First-principles data

Crystal & Symmetry & lab value & Method & Heat of formation [eV/atom] \\
\hline
osmium silicide Os2Si3 & #60 & formation enthalpy -49.5 kcal/mol, or -0.429 eV/atom (298 K) & PET-OMATPES (a learned potential that was trained on r²SCAN), at its own relaxed structure and not DFT's & -0.45 \\
covellite CuS & #194 & formation enthalpy -53.1 kJ/mol (298 K) & RPBE & -0.14 \\